Computed values

formula	case	theory	remark	result
clean Ge(100)-p(2×2) with buckled dimers	C atom (in C2H6N; bonded to 3 H and N; one of 2 alike) of the adsorbed product of the step Ti(NMe2)4 → Ti(NMe2)3* + NMe2*, adsorbate coverage of 0.78 per nm²	r2SCAN+rVV10	the product may have lower forms	shortest C–H bond 1.09 Å; longest C-H bond distance 1.11 Å; carbon–nitrogen bond length 1.45 Å; z − z(top heavy atom of the adsorbate-free surface) 1.4 Å
bare TiN(100)	C atom (bonded to 3 H and B, and to Ti of the surface; one of 2 alike) of intact adsorbed BMe3, coverage 0.86 per nm²	r2SCAN+rVV10	-	shortest C–H bond 1.09 Å; longest C-H bond distance 1.10 Å; carbon–boron bond length 1.67 Å; bond length between adsorbate C and surface Ti 2.46 Å; z − z(top heavy atom of the adsorbate-free surface) 2.3 Å
2×1-reconstructed Si(100) slab with both atoms of every dimer singly F-terminated	C atom (bonded to 3 H and N; C-N 1.45 Å; one of 3 alike) of intact adsorbed HfCp(NMe2)3, adsorbate coverage of 0.85 per nm²	r2SCAN+rVV10	partly dissociated, with a bond stretched by over 18%; at best metastable, as a reacted form is lower	shortest C–H bond 1.09 Å; longest C-H bond distance 1.10 Å; z − z(top heavy atom of the adsorbate-free surface) 3.0 Å
clean α-Al₂O₃(0001) slab	C atom (in C2H6ClSi; bonded to 3 H and Si; C-Si 1.88 Å) of reacted SiMe2Cl2 (split into C2H6ClSi (on O) and Cl (on Al)), adsorbate coverage of 0.73 per nm²	r2SCAN+rVV10	other products may be lower	shortest C–H bond 1.09 Å; longest C-H bond distance 1.11 Å; z − z(top heavy atom of the adsorbate-free surface) 2.4 Å
hydroxylated (010) surface of β-Ga₂O₃ with OH densities of 5.8 nm⁻² (terminal) and 5.8 nm⁻² (bridging)	C atom (in C2H6GaO; bonded to 3 H and O) of the adsorbed product of the step O-GaMe2* + N2O → O-GaMe(OMe)* + N2 (earlier: GaMe3 binds at O-H and loses Me as CH4), adsorbate coverage of 0.73 per nm²	r2SCAN+rVV10	the product may have lower forms	shortest C–H bond 1.09 Å; longest C-H bond distance 1.10 Å; carbon–oxygen bond length 1.44 Å; z − z(top heavy atom of the adsorbate-free surface) 0.9 Å
clean InAs(110)	C atom (in C2H5Zn; bonded to 2 H, C and Zn) of the adsorbed product of the step ZnEt2 → ZnEt* + Et*, adsorbate coverage of 0.64 per nm²	r2SCAN+rVV10	the product may have lower forms	shortest C–H bond 1.09 Å; longest C-H bond distance 1.10 Å; C-C bond distance 1.53 Å; carbon–zinc bond length 1.94 Å; z − z(top heavy atom of the adsorbate-free surface) 1.9 Å